At the PBEsol level, tetragonal Al2InScN4 in P-4m2 (pressurized to 15 GPa) shows a cell volume per atom of 11.6 Å³/atom.

According to MACE-MPA-0 (machine-learned potential), monoclinic BiGaTeSe in Cm has a cell volume per atom of 29.8 Å³/atom.

According to r²SCAN, orthorhombic Zn2Li2RbCsO4 in C222 (ε_[001] = +2%, uniaxial) has a cell volume per atom of 14.8 Å³/atom.

At the GAM level, cubic InCoPtSc in F-43m shows a cell volume per atom of 17.1 Å³/atom.

At the LDA level, tetragonal CuRhMg4 in P4/mmm shows a cell volume per atom of 16.4 Å³/atom.

According to PBEsol, tetragonal SnNi6V in P4/mmm has a cell volume per atom of 11.6 Å³/atom.

At the SCAN+rVV10 level, trigonal ZnMgO2 in P-3m1 (pressurized to 5 GPa) shows a cell volume per atom of 9.2 Å³/atom.

At the SevenNet-l3i5 (machine-learned potential) level, monoclinic PdKCsICl3 in Pm shows a cell volume per atom of 37.8 Å³/atom.